HSEsol+SOC predicts that the (110) surface of NbRu5Al4 [P4/mmm] (4.3 Å film) has a work function Φ of 4.73 eV.
DFT (PBEsol) predicts that a (001) film of Y2GeSb (about 8 Å thick (on the ordered crystal's own axes), with La for the outermost Y) has a work function Φ of 3.34 eV.
DFT (r2SCAN) predicts that the (010) surface of Ni<sub>3</sub>Si<sub>4</sub> [C2/m, #12] (7.2 Å film) has a work function Φ of 5.06 eV.
DFT (PBEsol) predicts that the (100) surface of LaCoAl [Pbcm, #57] (11.1 Å film) has a work function Φ of 2.37 eV.
DFT (r2SCAN) predicts that the (001) surface of Sn4S5 [I4/m] (8.3 Å film) has a work function Φ of 4.68 eV.
DFT-LDA predicts that the (10-10) surface of Mg<sub>3</sub>Ag<sub>2</sub>Ga<sub>4</sub>Al<sub>2</sub> [P-3m1, #164] (7.6 Å film) has a work function Φ of 4.48 eV.
DFT (r2SCAN) predicts that the (110) surface of RuO<sub>2</sub> [P4<sub>2</sub>/mnm, #136] (6.3 Å film) has a work function Φ of 5.70 eV. When RuO2 (P42/mnm) is measured, the work function is 4.9 eV.
hybrid DFT (HSE06) gives the (010) surface of Zr3Zn4In2 [C2/m] (4.4 Å film) a work function Φ of 4.26 eV.